DFT results

When zinc- and silicon-codoped wurtzite Al$_{0.75}$Sc$_{0.25}$N, with 2.08% and 2.08% of cation sites occupied, respectively (stress-free, one quasi-random Al34Sc12SiZnN48 cell, uniform polarization reversal through the layered hexagonal structure) is calculated with PBEsol (remark: not checked against measurements), the ferroelectric switching barrier is 93.8 meV per formula unit, the energy difference between the reversed and initial states at fixed dopant positions is 6.4 meV per formula unit and the c-axis spontaneous polarization, half the polarization change on switching is 117.0 μC/cm².